Computed values

| Formula | Symmetry | System | Functional | Result |
|---|---|---|---|---|
| monoclinic ordered Rb0.5K0.5NH2 | Pm, #6 | - | r2SCAN+rVV10 | shortest interlayer contact distance d_min 2.22 Å |
| tetragonal vanadium dihydride | I4/mmm, #139 | (100) face, VH2-terminated, with VH2 beneath | r²SCAN | scalar surface stress ½ Tr f (positive if tensile) 0.1 N/m |
| orthorhombic magnesium selenite | Pnma, #62 | electron self-trapping | r²SCAN | self-trapping energy 1.50 eV; energy level below the conduction band minimum 3.81 eV; strain energy of the distorted lattice 2.31 eV; hopping barrier 1.02 eV |
| wurtzite-derived cadmium germanium nitride | - | (010) face, N-terminated, with CdGe beneath, from the bulk band edges | HSE06 | electron affinity 4.33 eV |